MS2 gives the Li-Cu compound Li7Cu (space group Pmmm, No. 47) (remark: doubtful: it includes the strain energy of another functional's geometry) an energy relative to the Cmmm structure of 7.76 meV/atom.
DFT-HSE06 gives scandium bismuth oxide (ScBiO3) (space group C2/m, No. 12) an electron effective mass of 0.74 electron masses.
DFT-r2SCAN gives Y4SiO8 (space group C2/m, No. 12) (external pressure of 6 GPa) a lattice constant a of 13.52 Å, a lattice constant b of 3.289 Å, a lattice constant c of 9.718 Å, a density of 4.970 g/cm³, a mean distance to the nearest neighbour of 2.008 Å and a shortest distance from Y to its first shell of neighbours of 2.104 Å.
Experiment gives unstrained AgCN (R3m) a = 6.01, c = 5.27 Å and a density of 3950 kg/m³ (298 K). HSE06+D3 gives AgCN (space group R3m, No. 160) (-1% (11-20) biaxial strain) a lattice constant a of 6.290 Å, a lattice constant c of 5.185 Å, a density of 3.713 g/cm³, a mean distance to the nearest neighbour of 1.438 Å, a shortest distance from C to its first shell of neighbours of 1.157 Å and a longest distance from C to its first shell of neighbours of 1.157 Å.
DFT-PBEsol gives scandium nickel chromium oxide (ScNiCr2O6) (space group R3, No. 146) (remark: not the ground state) a magnetic moment of 0.7 μB per atom.
MACE-MPA-0 (machine-learned potential) gives hafnium vanadium nitride (HfV2N3) (space group P21/m, No. 11) a formation energy of -1.3 eV per atom.
DFT (LDA) gives C15 NbCo2 (-3.6% strain along the [111] axis, no transverse cell relaxation) a density of states within about 0.2 eV of the Fermi level of 1.511 states/eV per atom.
DD-PBE0 gives CuGaCl3Br (space group P1, No. 1) a computed smallest direct gap of 4.796 eV.